Computed values

MoRh (P4/mmm) by DFT-PBEsol => mean atomic volume 14.3 Å³/atom